First-principles data

r2SCAN meta-GGA gives Ba2VO3(PO4) (No. 8) an electrons per atom (filled shells, O 2p) of 5.0 and a band centre from the valence band top (filled shells, O 2p) of -2.16 eV.
r2SCAN+U gives Cr(BF4)2 (No. 15) an electrons per atom (filled shells, Cr 3d) of 4.2, a band centre from the valence band top (filled shells, Cr 3d) of -1.38 eV, an electrons per atom (filled shells, B 2p) of 0.8, a band centre from the valence band top (filled shells, B 2p) of -8.18 eV, an electrons per atom (filled shells, F 2p) of 5.5 and a band centre from the valence band top (filled shells, F 2p) of -5.96 eV.
r2SCAN meta-GGA gives LaYFe2Ge4 (Pm) an electrons per atom (filled shells, Fe 3d) of 6.9, a band centre from the Fermi level (filled shells, Fe 3d) of -2.25 eV, an electrons per atom (filled shells, Ge 4s) of 1.4, a band centre from the Fermi level (filled shells, Ge 4s) of -9.01 eV, an electrons per atom (filled shells, Ge 4p) of 2.9 and a band centre from the Fermi level (filled shells, Ge 4p) of -3.24 eV.
r2SCAN+rVV10 predicts that CsSb4O6Br (No. 191) has an electrons per atom (filled shells, O 2p) of 5.0, a band centre from the valence band top (filled shells, O 2p) of -2.99 eV, an electrons per atom (filled shells, Br 4p) of 5.6 and a band centre from the valence band top (filled shells, Br 4p) of -1.08 eV.